DFT results

hafnium disilicide(001) surface in Fddd by r²SCAN => WF 3.44 eV; vs experiment: HfSi2 (Cmcm): work function 4.51 eV (298 K)
LuRh₂Sb(110) surface in Fm3̄m by r²SCAN => WF 3.63 eV
La₂ON(101) surface in I4₁/amd by r²SCAN => WF 2.32 eV
BiRhTe(001) surface in P2₁/c by r2SCAN+rVV10 => WF 4.58 eV
Ba₂Rh(111) surface in Fm3̄m by r2SCAN+rVV10 => WF 2.18 eV
YAlSi(001) surface in Cmcm by r²SCAN => WF 3.99 eV
NbRh(112) surface in P4/mmm by r2SCAN+rVV10 => WF 3.96 eV
La₂SbO₂(103) surface in I4/mmm by r2SCAN+rVV10 => WF 2.46 eV
Ir₃Ga(101) surface in I4/mmm by r²SCAN => WF 4.95 eV
AcGaGe(011) surface in Imma by r²SCAN => WF 2.19 eV
Ca2YMg4Ge4 in Immm, (110) surface by r²SCAN => WF 2.23 eV
La2OsSiAs in C2/m, (20-1) surface by r²SCAN => WF 2.25 eV
ThRu(100) surface in Pm3̄m by r2SCAN+rVV10 => WF 3.82 eV
YPd₃Se₄(211) surface in Pm3̄n by r2SCAN+rVV10 => WF 4.99 eV
RhPb₂(101) surface in I4/mcm by PBE => WF 3.95 eV
Pr₂MgNi₂(201) surface in P4/mbm, spin-restricted by r²SCAN => WF 3.01 eV
Ni3GaBi2 in R-3m, (0001) surface, no spin by r²SCAN => WF 4.03 eV
ThPt(111) surface in Cmcm by r2SCAN+rVV10 => WF 3.34 eV
AgTi₂TaS₆(21̄1̄2) surface in P3̄1m by r2SCAN+rVV10 => WF 5.05 eV
PrNiGe in Pnma, (101) surface, no spin by r²SCAN => WF 2.49 eV
nickel disulfide(001) surface in C2/c, spin-restricted by r2SCAN+rVV10 => WF 6.11 eV
LaBi2 in I4/mmm, (112) surface by r2SCAN+rVV10 => WF 3.57 eV
La₄Sn(110) surface in I4/m by r2SCAN+rVV10 => WF 3.01 eV
Pd₃CdH₂(021) surface in Cmmm by r²SCAN => WF 4.88 eV